Computed values

Crystal, System, Theory, Remark, Result
clean tungsten (110) surface, "reaction [I]* + HfCp(NMe2)3 → NMe2* + [I]Hf(C5H5)(NMe2)2 (HfCp(NMe2)3 = (cyclopentadienyl)tris(dimethylamido)hafnium) at a full inhibitor layer of iodoethane (bound by EtI → C2H4* + I* + ½ H2; 2.7 per nm²), cell footprint 1.48 nm², gas pressure set to 10 Pa", transition-state theory on r²SCAN+rVV10, not checked against measurements; with estimated vibrations, "log10(A / s⁻¹) for the reaction from the adsorbed state at 250 °C 8.2; log10 of the first-order rate constant for reaction of the adsorbed species, in s⁻¹, at 250 °C -7.9"
bare Ru(0001), "reaction Hf(NEtMe)4 → Hf(NEtMe)3* + NEtMe* (Hf(NEtMe)4 = tetrakis(ethylmethylamido)hafnium) at a full inhibitor layer of acetic acid (bound by AcOH → C2H3O2* + ½ H2; 7.6 per nm²), 1.57 nm² cell, gas at 10 Pa", transition-state theory on r²SCAN+rVV10, "not checked against measurements; a surface atom is drawn up, over an unknown barrier; from a constrained structure, not a true saddle; its electronic state is in doubt; with estimated vibrations", "log10(A / s⁻¹) for the reaction from the adsorbed state at 250 °C 9.7; log10 of the first-order rate constant for reaction of the adsorbed species, in s⁻¹, at 250 °C -49.6"
bare Mo(110), "reaction SiH2(NEt2)2 → SiH(NEt2)2* + H* (SiH2(NEt2)2 = bis(diethylamino)silane) at a full inhibitor layer of aniline (bound by aniline → C6H6N* + ½ H2; 2.6 per nm²), 1.54 nm² cell, gas at 10 Pa", transition-state theory on r²SCAN+rVV10, not checked against measurements; with estimated vibrations, "log10(A / s⁻¹) for the reaction from the adsorbed state at 250 °C 11.7; log10 of the first-order rate constant for reaction of the adsorbed species, in s⁻¹, at 250 °C -4.7"
a-Ta2O5 with a surface OH coverage of 4.7 per nm², "reaction Hf(NMe2)4 → Hf(NMe2)3* + NMe2* (Hf(NMe2)4 = tetrakis(dimethylamido)hafnium), cell footprint 1.27 nm², gas pressure set to 10 Pa", transition-state theory on r²SCAN+rVV10, this method missed its lab check on sticking probabilities; crowded by its periodic images; one patch of a glass that a learned potential made; the slab has a lower form; with estimated vibrations, "log10(A / s⁻¹) for the reaction from the adsorbed state at 250 °C 12.2; log10 of the first-order rate constant for reaction of the adsorbed species, in s⁻¹, at 250 °C 7.7"
2×1-reconstructed Si(100) with both atoms of each dimer terminated by one H apiece, "reaction HfCp2Me2 → Hf(C5H5)2Me* + Me* (opening one of the surface's Si-Si bonds; HfCp2Me2 = bis(cyclopentadienyl)dimethylhafnium), cell footprint 1.18 nm², gas pressure set to 10 Pa", transition-state theory on r²SCAN+rVV10, this method missed its lab check on sticking probabilities; a lower path may exist; with estimated vibrations, "log10(A / s⁻¹) for the reaction from the adsorbed state at 250 °C 11.3; log10 of the first-order rate constant for reaction of the adsorbed species, in s⁻¹, at 250 °C -9.3"
amorphous Si3N4 with surface densities of 4.3 NH2 and 4.3 NH per nm², "reaction Ru(chd)(CO)3 → RuC9H8O3(NH2)* (in which the surface's Si-N bond parts, with what it took from the surface in brackets; Ru(chd)(CO)3 = tricarbonyl(1,3-cyclohexadiene)ruthenium) at a full inhibitor layer of acetylacetone (enol) (bound by Hacac + NH2* → C5H7O2* + NH3; 3.4 per nm²), less one molecule per cell,, cell footprint 1.16 nm², gas pressure set to 10 Pa", transition-state theory on r²SCAN+rVV10, not checked against measurements; a lower path may exist; its edge-sharing tetrahedra may be unusually reactive; one patch of a glass that a learned potential made; the slab has a lower form; with estimated vibrations, "log10(A / s⁻¹) for the reaction from the adsorbed state at 250 °C 11.2; log10 of the first-order rate constant for reaction of the adsorbed species, in s⁻¹, at 250 °C -5.8"
a-HfO2 with a surface OH coverage of 6.7 per nm², "reaction O-H* + Hf(NMe2)4 → O-Hf(NMe2)3* + HNMe2 (Hf(NMe2)4 = tetrakis(dimethylamido)hafnium) at a full inhibitor layer of ethanol (bound by EtOH + OH* → C2H5O* + H2O; 5.9 per nm²), cell footprint 1.19 nm², gas pressure set to 10 Pa", transition-state theory on r²SCAN+rVV10, "not checked against measurements; a lower path may exist; from a constrained structure, not a true saddle; one patch of a glass that a learned potential made; with estimated vibrations", "log10(A / s⁻¹) for the reaction from the adsorbed state at 250 °C 9.9; log10 of the first-order rate constant for reaction of the adsorbed species, in s⁻¹, at 250 °C -29.7"
"amorphous SiO2 with 4.1 OH per nm², carrying the product of O-H* + Mo(PhEt)2 → O-Mo(PhEt)(PhEt·H)*", "reaction Mo(PhEt)(PhEt·H)* + H2 → Mo(PhEt·H)(H2)* + PhEt (with the co-reactant's H-H bond parted), cell footprint 1.45 nm², gas pressure set to 10 Pa", transition-state theory on r²SCAN+rVV10, not checked against measurements; a lower path may exist; one patch of a glass that a learned potential made; the precursor's own reaction is doubtful; the slab has a lower form; with estimated vibrations, "log10(A / s⁻¹) for the reaction from the adsorbed state at 250 °C 11.3; log10 of the first-order rate constant for reaction of the adsorbed species, in s⁻¹, at 250 °C 0.5"
a-InGaZnO4 with a surface OH coverage of 6.9 per nm², "reaction MoO2Cl2 → MoO2Cl* + Cl* at a full inhibitor layer of butanethiol (bound by BuSH + OH* → C4H9S* + H2O; 5.2 per nm²), less one molecule per cell,, cell footprint 1.16 nm², gas pressure set to 10 Pa", transition-state theory on r²SCAN+rVV10, "not checked against measurements; from a constrained structure, not a true saddle; one patch of a glass that a learned potential made; the slab has a lower form; the top may be a constrained point on the way into the layer; with estimated vibrations", "log10(A / s⁻¹) for the reaction from the adsorbed state at 400 °C 13.6; log10 of the first-order rate constant for reaction of the adsorbed species, in s⁻¹, at 400 °C 12.4"
clean copper (111) surface, "reaction Ru(tmm)(CO)3 → Ru(tmm)(CO)2* + CO* (Ru(tmm)(CO)3 = tricarbonyl(trimethylenemethane)ruthenium) at a full inhibitor layer of 2,2,6,6-tetramethyl-3,5-heptanedione (enol) (bound by Hthd → C11H19O2* + ½ H2; 1.3 per nm²), cell footprint 1.48 nm², gas pressure set to 10 Pa", transition-state theory on r²SCAN+rVV10, "not checked against measurements; from a constrained structure, not a true saddle; the inhibitors move aside, over an unknown barrier; the top may be a constrained point on the way into the layer; with estimated vibrations", "log10(A / s⁻¹) for the reaction from the adsorbed state at 250 °C 11.6; log10 of the first-order rate constant for reaction of the adsorbed species, in s⁻¹, at 250 °C 4.3"
amorphous WO3 with 4.1 OH/nm² (model of the native oxide on W), "reaction O-[C3H9Si]* + MoCl5 → O-MoCl4* + [C3H9Si]Cl at a full inhibitor layer of (dimethylamino)trimethylsilane (bound by SiMe3(NMe2) + H* → SiC3H9* + C2H7N; 2.7 per nm²), less one molecule per cell,, cell footprint 1.46 nm², gas pressure set to 10 Pa", transition-state theory on r²SCAN+rVV10, not checked against measurements; an unconfirmed saddle; one patch of a glass that a learned potential made; with estimated vibrations, "log10(A / s⁻¹) for the reaction from the adsorbed state at 400 °C 13.2; log10 of the first-order rate constant for reaction of the adsorbed species, in s⁻¹, at 400 °C -6.7"
amorphous MoO3 with 4.1 OH per nm² (a model of molybdenum's native oxide), "reaction Ru(C6H6)(chd) → C12H13Ru* + H* (by C-H scission; Ru(C6H6)(chd) = (benzene)(1,3-cyclohexadiene)ruthenium), 1.46 nm² cell, gas at 10 Pa", transition-state theory on r²SCAN+rVV10, this method missed its lab check on sticking probabilities; a lower path may exist; an upper limit; its electronic state is in doubt; one patch of a glass that a learned potential made; with estimated vibrations, "log10(A / s⁻¹) for the reaction from the adsorbed state at 250 °C 13.0; log10 of the first-order rate constant for reaction of the adsorbed species, in s⁻¹, at 250 °C -1.4"
hydroxylated m-ZrO2(-111) surface (4.5 bridging OH/nm²), "reaction C3H9Si* + H2 → C3H10Si + H* at a full inhibitor layer of (dimethylamino)trimethylsilane (bound by SiMe3(NMe2) + H* → SiC3H9* + C2H7N; 3.0 per nm²), cell footprint 1.33 nm², gas pressure set to 10 Pa", transition-state theory on r²SCAN+rVV10, this method missed its lab check on layers' densities and losses; with estimated vibrations, "log10(A / s⁻¹) for the reaction from the adsorbed state at 250 °C 8.7; log10 of the first-order rate constant for reaction of the adsorbed species, in s⁻¹, at 250 °C -11.1"
Cu2O(100) with 5.6 bridging OH/nm² (model of native copper oxide), "reaction O-H* + HfCl4 → O-HfCl3* + HCl at a full inhibitor layer of (dimethylamino)trimethylsilane (bound by SiMe3(NMe2) + H* → SiC3H9* + C2H7N; 2.8 per nm²), cell footprint 1.43 nm², gas pressure set to 10 Pa", transition-state theory on r²SCAN+rVV10, "not checked against measurements; from a constrained structure, not a true saddle; the products lie above the transition state; with estimated vibrations", "log10(A / s⁻¹) for the reaction from the adsorbed state at 250 °C 12.5; log10 of the first-order rate constant for reaction of the adsorbed species, in s⁻¹, at 250 °C 2.4"
a-Al2O3 with a surface OH coverage of 7.2 per nm², "reaction [C5H7O2]* + MoOF4 → F* + [C5H7O2]MoOF3* at a full inhibitor layer of acetylacetone (enol) (bound by Hacac + OH* → C5H7O2* + H2O; 3.6 per nm²), less one molecule per cell,, cell footprint 1.11 nm², gas pressure set to 10 Pa", transition-state theory on r²SCAN+rVV10, not checked against measurements; one patch of a glass that a learned potential made; the slab has a lower form; with estimated vibrations, "log10(A / s⁻¹) for the reaction from the adsorbed state at 400 °C 13.2; log10 of the first-order rate constant for reaction of the adsorbed species, in s⁻¹, at 400 °C 0.3"
pristine (100) surface of TiN, "reaction [C4H10O3Si]H* + MoCl5 → [C4H10O3Si]MoCl4* + HCl at a full inhibitor layer of butyltrihydroxysilane (bound by Si(nBu)(OH)3 → SiC4H11O3* + ½ H2; 5.6 per nm²), cell footprint 1.78 nm², gas pressure set to 10 Pa", transition-state theory on r²SCAN+rVV10, "not checked against measurements; from a constrained structure, not a true saddle; the adsorbed precursor is ionized, so this holds only at about one per cell; with estimated vibrations", "log10(A / s⁻¹) for the reaction from the adsorbed state at 400 °C 10.8; log10 of the first-order rate constant for reaction of the adsorbed species, in s⁻¹, at 400 °C -27.5"
bare Pt(111), "reaction aniline → C6H6N* + H* (by C-H scission), 1.07 nm² cell, gas at 10 Pa", transition-state theory on r²SCAN+rVV10, this method missed its lab check on sticking probabilities; its electronic state is in doubt; with estimated vibrations, "log10(A / s⁻¹) for the reaction from the adsorbed state at 250 °C 12.5; log10 of the first-order rate constant for reaction of the adsorbed species, in s⁻¹, at 250 °C 0.1"
a-TiO2 with a surface OH coverage of 4.1 per nm², "reaction O-H* + Ru(tmm)(CO)3 → O-Ru(CO)3(tmm·H)* (Ru(tmm)(CO)3 = tricarbonyl(trimethylenemethane)ruthenium) at a full inhibitor layer of butanethiol (bound by BuSH + OH* → C4H9S* + H2O; 2.7 per nm²), less one molecule per cell,, cell footprint 1.46 nm², gas pressure set to 10 Pa", transition-state theory on r²SCAN+rVV10, not checked against measurements; one patch of a glass that a learned potential made; with estimated vibrations, "log10(A / s⁻¹) for the reaction from the adsorbed state at 250 °C 13.2; log10 of the first-order rate constant for reaction of the adsorbed species, in s⁻¹, at 250 °C 3.5"